compound; symmetry; case; theory; result
Al2OSc6; Fm-3m; (111) surface, a half-occupied layer of O termination above Sc3Al; r²SCAN; surface energy 1.23 J/m^2
Ga3Ti2Zn; Cmmm; (010) surface, Ga termination above Ti; r²SCAN; mean in-plane tensile surface stress 2.8 N/m
La2NiRhZn4; Amm2; (001) surface, ending in half a plane of La over 2 Zn and Ni; r²SCAN; electron work function 2.85 eV
CrO2Pd delafossite; -; neutral chromium vacancy defect (Vac_Cr), Cr-rich; r²SCAN+U; formation enthalpy 6.03 eV